Simulation summary

| Compound | Space group | Functional | Remark | Highest Γ-point phonon frequency including LO-TO splitting [cm⁻¹] |
|---|---|---|---|---|
| K3GdF6 | P21/c | r2SCAN meta-GGA | with HSE06's ε∞ | 459 |
| ZrSiS | P4/nmm, #129 | r2SCAN meta-GGA | the same as without the splitting, since it is a metal in r²SCAN | 344 |
| kyawthuite (BiSbO4) | C2/c | r²SCAN0 | - | 835 |
| Ba3V2O8 | R-3m, #166 | PBE0 | - | 962 |